DFT results

We ran rev-vdW-DF2 on an ordered monolayer of the alcohol C4H10O (R-OH → RO* + H*, R = butyl, H* on a surface anion) on bare tetragonal SrTiO3(001), TiO2-ended (grafting density 3.3 molecules/nm², 1 per simulation cell) (remark: this kind of calculation missed its lab check) and found that its monolayer thickness (from the uncoated surface's top atom to the molecules', not counting H) is 3.8 Å.

When the W impurity at a coherent Rh(111)–Ru(0001) interface (area per solute 0.75 nm², surface cell ratio 1:1, relative rotation 0°, residual Ru strain -0.6% / -0.6%) is calculated with PBEsol (remark: the same calculation in r2SCAN missed its lab check; an idealized interface, with no sites tried inside the Ru; the conductor would break within itself first), the Rice-Wang change in the work of separation per solute atom (negative if embrittling) (solute on the Ru fracture surface) is 2.69 eV.

We ran HSE06-D3(BJ)//r2SCAN+rVV10 with a ωB97M-V cluster correction on the reaction O-H* + O-GaCl2* → (O)2GaCl* + HCl (later ligand exchange; following O-H* + GaCl3 → O-GaCl2* + HCl; the grafted Ga is bonded to one O and one OH of the surface) on a-SiO2 (4.1 OH/nm²) (lateral cell size 1.45 nm²) (remark: not checked against measurements; one patch of a glass that a learned potential made; other bonds change too) and found that its reaction energy (to the separated products) is 1.81 eV, its reaction energy (to the adsorbed products, before desorption) is 1.19 eV and its desorption energy of the gaseous product is 0.61 eV.

We ran LAK on r2SCAN geometries on an O atom (bonded to 3 Ga; 3.02 Å from the defect) at interstitial H (charge -1; as H on metal; nearest metals Ga at 1.5 Å, Ga at 2.5 Å, Ga at 2.8 Å, Ga at 2.9 Å and Ga at 2.9 Å) in gallium zinc oxide (amorphous, 5 Ga per 1 Zn) (remark: such values missed their lab check; a learned potential made the glass; usually not the lowest form at this charge; includes a lasting rearrangement of the glass) and found that its quadrupole coupling C_Q of ¹⁷O is 5.27 MHz.